Within BLYP, LuS(10-10) in P6$_{3}$/mmc, no. 194 (12.5 Å film) is found to have a work function Φ of 3.3 eV.
A neutral N vacancy (next to 2 Mo and 4 W) in WMoN in I-4m2 (30-atom cell) was studied in r²SCAN, where its average outward breathing displacement of the defect's nearest neighbours equals -0.104 Å and its maximum host-atom displacement Δr$_{max}$ equals 0.171 Å.
A neutral O vacancy (site 2 of 3) in Ba2ZrTiO6 in Fm-3m (30-atom cell) was studied in r²SCAN (remark: doubtful: the moment doesn't fit the electron count, so bands are partly filled on this k-mesh), where its net spin magnetization integrated over the cell equals 0.972 μ_B and its largest single-site spin moment (m$_{max}$) equals 0.101 μ_B.
Within r²SCAN, TaAs$_{2}$ in C2/m, no. 12 is found to have a theoretical band-gap energy of 0.0 eV.
Within HSE06@PBE, v$_\text{S}^{0}$ (site 3 of 5) in Cd$_{4}$HgS$_{5}$ in Cm, no. 8 (30-atom cell) is found to have a theoretical largest eigenvalue gap in the neighborhood of the Fermi level of 1.413 eV and a theoretical highest occupied to lowest unoccupied eigenvalue gap of 1.413 eV.
A nanosheet of Zr$_{2}$SSe$_{2}$Te in Pm, no. 6 (1 layer) was studied in vdW-DF-C09, where its work function Φ equals 5.0 eV.
Within revPBE, v$_\text{Mo}^{0}$ (site 2 of 2) in delta3-MoN (32-atom cell, Mo-rich) (remark: doubtful: it includes the strain energy of another functional's geometry) is found to have a formation energy E$_{f}$ of 0.8 eV.
Within PBEsol, Zr2VN3 in P-3m1 (remark: doubtful) is found to have a heat of formation of -1.6 eV/atom.
A slab model of the (110) surface of BaS (about 11 Å thick, with Pb for the outermost Ba) was studied in PBEsol, where its electron affinity χ equals 4.6 eV.
Within PBE+D3(BJ), a nanosheet of Ca$_{2}$CuO$_{2}$Br$_{2}$ in I4/mmm, no. 139 (2 layers) is found to have a near-Fermi-level density of states (DOS, window half-width ≈ 0.2 eV) of 0.121 states/eV per atom.
Within PBE, NbSbF(11-20) in R3m, no. 160 (6.1 Å film) is found to have a work function Φ of 4.5 eV.
VNiSi(1 1 0) in F-43m, no. 216 (7.7 Å film) was studied in PBEsol, where its work function Φ equals 4.9 eV.